compound & symmetry & method & formation energy per atom [eV per atom] & experiment \\
\hline
orthorhombic CoCl$_2$·2H$_2$O & Cmce, orthorhombic & DFT (r2SCAN) & -1.0 & CoCl2(H2O)2 (C2/m): formation enthalpy -220.6 kcal/mol (298.15 K) \\
tetragonal Ba$_3$Br$_4$EuF$_4$ & P4mm, tetragonal & DFT (r2SCAN) & -3.4 & - \\
monoclinic CoLi$_2$O$_4$Tc & C2, monoclinic & r2SCAN+U & -1.9 & - \\
K2TaWO6 & I4/mmm & DFT (r2SCAN) & -2.6 & - \\